BeSnP2 (space group I-42d), interstitial H; the study of a defect (r2SCAN, against HSE06's band edges); defect's formation energy in mid-gap, under the growth that favours it 1.74 eV